Computed values

Y2Pd2In, (100) film, about 8 Å thick, with Ge for the outermost Pd by r²SCAN -> density of electronic states g(E) within roughly 0.2 eV on either side of the Fermi level 0.538 states/eV per atom
InGa4P2Sb3 [R3m] by r²SCAN -> density of electronic states g(E) within roughly 0.2 eV on either side of the Fermi level 0.027 states/eV per atom
TaWN2 [Cmc21], (110) surface, 12.2 Å film by LDA -> density of electronic states g(E) within roughly 0.2 eV on either side of the Fermi level 0.430 states/eV per atom
RuCo4Ni3 [Pmm2], (110) surface, 4.1 Å film by HSE -> density of electronic states g(E) within roughly 0.2 eV on either side of the Fermi level 0.264 states/eV per atom, spin polarization near the Fermi level -17.24 %, largest local spin magnetic moment μ_spin 2.316 μB